With DFT-PBEsol, we obtain for a (11$\bar{2}$0) slab of CsLaTe$_2$ (R$\bar{3}$m, #166) (11.7 Å thick film) an electron affinity of 2.7 eV.